| Compound | Case | Method | Remark | Result |
|---|---|---|---|---|
| the reaction Si(CH3)2(CHCH2)* → Si(CH3)2* + CH2CH* on Al-terminated θ-CuAl2(001) | - | optB88-vdW//rev-vdW-DF2 | the same calculation in rev-vdW-DF2 missed its lab check | activation energy from the adsorbed reactant 0.85 eV |
| loss of one H atom from adsorbed SiH2 to the Co/Si-terminated CoSi(100) surface, leaving SiH* and H* | - | rev-vdW-DF2 | this method missed its lab check; the top lies below the separated reactants or products | activation energy from the adsorbed reactant 0.19 eV |
| the reaction chd* → cyclo[CH2CHCHCHCHCH]* + H* on Al-terminated Al3Ti(110) | chd: 1,3-cyclohexadiene | r2SCAN+rVV10//rev-vdW-DF2 | the same calculation in rev-vdW-DF2 missed its lab check | activation energy from the adsorbed reactant 0.90 eV; apparent activation energy relative to the gas-phase reactant 0.12 eV |
| the reaction Ta((CH3)3CN)(CH3NCH2)(N(CH3)2)2* → Ta((CH3)3CN)(N(CH3)2)2* + CH3NCH2* on Al-terminated Al3Ta(110) | - | rev-vdW-DF2 | this method missed its lab check; the saddle has no imaginary mode on a rigid slab | activation energy from the adsorbed reactant 1.16 eV |
| CH3C(O)2CHC(CH3)O* dissociation to acac* and O* on Ir(111) | acac: acetylacetonate | RPBE//rev-vdW-DF2 | - | activation energy from the adsorbed reactant 1.06 eV |
| AlH2Br(ads) → AlH2(ads) + Br(ads) on Al-terminated γ-TiAl(110) | - | optB88-vdW//rev-vdW-DF2 | the same calculation in rev-vdW-DF2 missed its lab check; a bond is so stretched that an adsorbate may be little more than its pieces | activation energy from the adsorbed reactant 0.46 eV |
| fragmentation of surface-bound SiH2N(CH3)2 into N(CH3)2 and SiH2 adsorbates on ZrSi2(021) (Si as the terminating layer, unit cell edges c < a < b) | - | RPBE//rev-vdW-DF2 | - | activation energy from the adsorbed reactant 0.75 eV |
| the reaction COOH* → CO2* + H* on Ni/Si-terminated NiSi(010) (axes b < a < c) | - | RPBE//rev-vdW-DF2 | - | activation energy from the adsorbed reactant 0.57 eV |